DFT results

α-cristobalite SiO2(101) with 4.9 single silanols per nm², band of the C-C stretch of CH3 bonded to C (mixed with the rock of CH3 bonded to C; the higher in wavenumber of 2 such; one mode per cell) at the reacting site after the step O-HfCl3* + iPrOH → O-HfCl2(OiPr)* + HCl (earlier: HfCl4 binds at O-H and loses Cl as HCl), 1.6 nm² cell / rev-vdW-DF2 (remark: the product may have lower forms) / average length of the bonds undergoing the stretching vibration: 1.523 Å